Q: What does DFT (LDA) give for CuPN2 (space group I-42d) (+2.4% biaxial strain in the (001) plane)?
A: The lowest photon energy hν with α ≥ 10 μm⁻¹ is 3.131 eV, the 589 nm reflectivity is 22.63 %, the refractive index at 589 nm is 2.814, the imaginary part of the refractive index at 589 nm is 0.015, the refractive index at 193 nm is 2.267 and the imaginary part of the refractive index at 193 nm is 0.857.

Q: What does DFT-PBEsol give for Cu2CdSiS2Se2 (space group C2, No. 5) (+2.25% shear deformation between [100] and [010])?
A: The effective mass of electrons is 0.11 m₀.

Task: estimate the DFT-PBEsol result for MoTiSe4 (molybdenum titanium selenide) (space group Cmmm, No. 65).
Answer: volume 21.3 Å3/atom

Q: What does DFT-PBEsol give for SnGeSe2 (space group Pmn21) (remark: doubtful: it includes the strain energy of another functional's geometry)?
A: The energy relative to the ordered P21/c structure is 1.268 meV/atom.

Q: What does DFT-HSE06 give for Bi2TaSbO8 (space group P2/c)?
A: The calculated band gap E_g is 3.73 eV.

Q: What does PET-MAD-S 1.6 (machine-learned potential) give for intermetallic Rh3Pt4 (space group Immm, No. 71) (+1.2% [001] uniaxial strain)?
A: The strain energy E_s is 1.241 meV/atom and the longitudinal stress in uniaxial tension (+) or compression (−) is 2.245 GPa.

Q: What does DFT-HSE06 give for K3Ag3SbAs (space group R3m) (at 1.5 GPa)?
A: The ΔV/V is -5.799 %.

Task: estimate the DFT-r2SCAN result for intermetallic Ru3Co3Ni (space group I4mm, No. 107) (under biaxial strain of -4.5% in the (001) plane, other dimensions fixed).
Answer: near-Fermi-level density of states (DOS, window half-width ≈ 0.2 eV) 1.093 states/eV per atom and maximum atom-resolved spin moment 1.894 Bohr magnetons

Task: estimate the DFT-HSE06 result for BaZn2Si (barium zinc silicide) (space group R3m, No. 160).
Answer: volume 24.6 Å3/atom

Q: What does mBEEF give for LiScPdGe (lithium scandium palladium germanide) (space group P-43m, No. 215)?
A: The calculated band gap E_g is 0.00 eV.

Task: estimate the DFT-PBEsol result for FeCuAs2O6 (space group R3, No. 146).
Answer: volume 11.6 Å3/atom

Q: What does rev-vdW-DF2 give for Ti3SnSe3Te5 (space group P3m1) (on the lattice of Ti3VSe3Te5)?
A: The near-Fermi-level density of states (DOS, window half-width ≈ 0.4 eV) is 0.675 states/eV per atom.

Task: estimate the HSE06@PBE result for Ga2SeS (space group R3m, No. 160).
Answer: calculated band gap E_g 2.07 eV

Task: estimate the DFT-PBEsol result for gadolinium dicarbide (space group C2/c, No. 15).
Answer: K_0 100 GPa

Q: What does DFT (LDA) give for intermetallic MnPt3Ni4 (space group P4/mmm, No. 123) (under biaxial strain of +1% in the (001) plane, other dimensions fixed) (remark: not the ground state)?
A: The near-Fermi-level density of states (DOS, window half-width ≈ 0.2 eV) is 1.637 states/eV per atom, the spin polarization near the Fermi level is -7.48 %, the maximum atom-resolved spin moment is 2.916 Bohr magnetons, the E_MAE (easy axis > 0) is 0.174 meV/atom, the magnetocrystalline anisotropy energy per unit volume (positive values favor an easy axis) is 2.272 MJ/m³ and the atomic orbital magnetic moment (most magnetic element) is 0.012 Bohr magnetons.

Task: estimate the DFT-r2SCAN result for Ag2AlGaGeO6 (space group C2, No. 5).
Answer: ρ_calc 5.905 g/cc, average nearest-neighbor distance 1.946 Å, lattice parameter along the a axis 5.014 Å, b-axis lattice constant 8.711 Å, c 6.348 Å and conventional unit cell angle β 102.6 °